Calculated properties

compound & case & theory & remark & result \\
\hline
freestanding (010)-oriented monoclinic HfO2 (P21/c) thin film with a thickness of 5 cation layers & bare & r²SCAN+rVV10 & not checked against measurements; it may have no barrier to the lower form; only metastable & average M–O_2c bond length at the higher-vacuum-level surface 1.98 Å; avg. O Bader charge (bound to 2 cations, higher-E_vac face) -1.24 e; average M–O_4c bond length at the higher-vacuum-level surface 2.21 Å; avg. O Bader charge (bound to 4 cations, higher-E_vac face) -1.37 e \\
free-standing TiO2(101) thin film (rutile, P42/mnm, 6 cation layers) & 2×1 cell, with 5 H2O taken up on each face per 50 Å² cell & r²SCAN+rVV10 & not checked against measurements; some molecules are loosely bound and turn easily; sensitive to the arrangement of H & average M–O_2c bond length at the lower-vacuum-level surface 1.86 Å; mean net Bader charge of O with 2 nearest-neighbor cations at the face with the lower E_vac -1.14 e; average M–O_3c bond length at the lower-vacuum-level surface 1.98 Å; mean net Bader charge of O with 3 nearest-neighbor cations at the face with the lower E_vac -1.19 e; mean bond distance of OH attached to 1 cation on the side with the lower vacuum level 1.99 Å; ⟨q_Bader⟩ for OH coordinated by 1 cation on the lower-E_vac surface -0.64 e \\
freestanding Hf0.5Zr0.5O2 membrane with (001) faces and 6 cation layers, derived from the polar oIII polymorph (Pca2_1) & polar axis c, Hf and Zr in alternate planes, 1×2 cell, with 1 × (O²⁻ added on the positive face and O²⁻ taken off on the negative face) per 53 Å² cell & r²SCAN+rVV10 & not checked against measurements; it may have no barrier to the lower form; only metastable & avg. O bond length (O CN = 2, positive polar face) 1.98 Å; average Bader charge of 2-fold coordinated O on the positive polar surface -1.27 e; avg. O bond length (O CN = 4, positive polar face) 2.24 Å; average Bader charge of 4-fold coordinated O on the positive polar surface -1.38 e \\
a free-standing (001) film of 6 cation layers cut from polar orthorhombic (Pca21) ZrO2 & polar axis c, at +1.5% biaxial strain, with 1 × (OH⁻ added on the positive face and H⁺ added on the negative face) per 27 Å² cell & r²SCAN+rVV10 & not checked against measurements & average metal–oxygen bond distance for O bonded to 2 cations at the negatively poled surface 2.02 Å; Bader charge averaged over O atoms bound to 2 cations on the face with negative polarization charge -1.24 e; average metal–oxygen bond distance for O bonded to 3 cations at the negatively poled surface 2.19 Å; Bader charge averaged over O atoms bound to 3 cations on the face with negative polarization charge -1.35 e; average metal–oxygen bond distance for O bonded to 4 cations at the negatively poled surface 2.19 Å; Bader charge averaged over O atoms bound to 4 cations on the face with negative polarization charge -1.34 e \\